Relaxed structures from a DFT study of the aqueous cleavage of the Sn-N bond of Sn(OH)3-NHSn(OH)3 (a cluster model of the oxidised surface of a nitride of Sn) by water; 3 further explicit waters, hydrolysis

They can include metastable forms and fragments. Learned potentials proposed many of the starting structures.

The products' complex (15 H, 1 N, 10 O and 2 Sn atoms, singlet), relaxed in B3LYP-D4 in a continuum of water:
28
pbc="F F F"
O 0.863 -0.042 1.475
Sn 1.944 0.414 -0.156
O 1.027 -1.183 -1.35
O 0.255 1.684 -0.795
N 2.674 2.187 0.98
Sn -2.608 -0.9 0.06
O -1.195 -1.902 1.109
O -2.151 1.069 -0.189
O -4.104 -1.855 -0.886
O -3.837 -0.553 1.662
O -1.468 -1.158 -1.651
O 3.573 -0.742 0.223
O 2.746 1.2 -1.842
H 0.184 -0.736 1.307
H 1.264 -2.068 -1.026
H 0.253 1.887 -1.745
H 2.123 3.024 0.763
H -1.503 -2.067 2.015
H -2.501 1.613 0.534
H -0.014 -1.176 -1.466
H 2.615 2.038 1.992
H 3.472 0.641 -2.16
H -1.728 -1.958 -2.135
H -3.37 -0.069 2.36
H 3.427 -1.277 1.019
H -0.703 1.426 -0.534
H 3.651 2.398 0.754
H -4.889 -1.896 -0.317

The reactants' complex (15 H, 1 N, 10 O and 2 Sn atoms, singlet), relaxed in B3LYP-D4 in a continuum of water:
28
pbc="F F F"
O 2.528 1.234 -2.707
Sn 0.758 1.016 -1.725
O -0.427 0.855 -3.377
O 1.123 -1.174 -1.784
N -0.859 0.503 -0.364
Sn -0.801 -0.811 1.38
O -2.158 0.87 2.276
O 0.506 -2.129 0.461
O -0.832 -1.721 3.204
O -2.548 -1.607 0.683
O 0.706 0.428 2.052
O 0.366 2.978 -1.368
O 2.119 1 0.035
H 2.369 1.202 -3.663
H -0.441 -0.058 -3.704
H 2.043 -1.385 -2.017
H -1.602 0.131 -0.966
H -3.068 0.579 2.456
H 0.13 -3.022 0.404
H 1.069 3.537 -1.733
H -1.221 1.403 -0.031
H -2.9 -2.277 1.288
H 1.161 0.062 2.826
H 2.847 0.364 -0.058
H -1.823 1.231 3.115
H 1.63 0.766 0.915
H 0.913 -1.647 -0.881
H -1.585 -2.326 3.284
